First-principles data

compound; symmetry; system; functional; remark; result; expt.
silver gallium sulfide (AgGaS2); P-6m2; -; DFT (LDA); -; formation energy -0.17 eV per atom; AgGaS2 (I-42d): formation enthalpy -302.8 kJ/mol, or -0.7846 eV/atom (298 K, EMF)
NaNO2; Imm2; uniaxially strained by +2% along [010], zero transverse strain; DFT (PBE); -; static dielectric constant 5.8; unstrained NaNO2 (Imm2): static permittivity 8 (single crystal, 300 K, largest value)
tantalum platinum telluride (TaPtTe4); C2/m; -; PET-OMat-S (machine-learned potential); doubtful: it includes the strain energy of another functional's geometry; formation energy -0.22 eV per atom; -
ordered Ta0.5Nb0.5WS4; Cmmm; strained +1.5% in shear between [001] and [100]; DFT (PBE); -; density of states within about 0.4 eV of the Fermi level 0.436 states/eV per atom; -